Computed values

When Mg2Pt2Ga3 (C2/m) is calculated with r2SCAN meta-GGA, the plasma frequency is 5.54 eV, the rms Fermi velocity is 9.05 ×10⁵ m/s, the resistivity times mean free path is 15.7 ×10⁻¹⁶ Ω m², the lowest plasma frequency is 3.86 eV, the highest plasma frequency is 6.91 eV and the resistivity times mean free path along best axis is 10.7 ×10⁻¹⁶ Ω m².
When Zr2MnGe2 (P4/mbm) is calculated with r2SCAN meta-GGA, the plasma frequency is 2.69 eV, the rms Fermi velocity is 2.89 ×10⁵ m/s, the resistivity times mean free path is 21.6 ×10⁻¹⁶ Ω m², the lowest plasma frequency is 2.45 eV, the highest plasma frequency is 2.80 eV and the resistivity times mean free path along best axis is 19.7 ×10⁻¹⁶ Ω m².
When Al2Nb (Cmmm, no. 65) is calculated with r2SCAN meta-GGA, the plasma frequency is 4.15 eV, the rms Fermi velocity is 5.06 ×10⁵ m/s, the resistivity times mean free path is 15.3 ×10⁻¹⁶ Ω m², the lowest plasma frequency is 4.05 eV, the highest plasma frequency is 4.30 eV and the resistivity times mean free path along best axis is 13.8 ×10⁻¹⁶ Ω m².
We ran r2SCAN meta-GGA on NiMgSi (I4/mmm, no. 139) and found that its plasma frequency is 5.26 eV, its rms Fermi velocity is 5.70 ×10⁵ m/s, its resistivity times mean free path is 11.1 ×10⁻¹⁶ Ω m², its lowest plasma frequency is 3.29 eV, its highest plasma frequency is 6.00 eV and its resistivity times mean free path along best axis is 8.55 ×10⁻¹⁶ Ω m².